compound, space group, theory, density ρ [g cm⁻³], energy relative to competing phases [meV/atom], E_coh [eV per atom], DOS at E_F [per eV per atom]
LiMgPtSb, F-43m, r²SCAN+rVV10, 8.58, 124, 3.73, 0.08